Simulation summary

Within r2SCAN meta-GGA, orthorhombic Rh₄ZnAl₃ in Pmmm is found to have a lightness (L*) of 76, an a* coordinate in CIELAB color space of 1, a CIELAB yellow-blue coordinate b* of 1 and a C*ab of 2.

tetragonal HfTi₃Rh₂ in P4mm was studied in r2SCAN meta-GGA, where its lightness (L*) equals 82, its a* coordinate in CIELAB color space equals -2, its CIELAB yellow-blue coordinate b* equals 5 and its C*ab equals 5.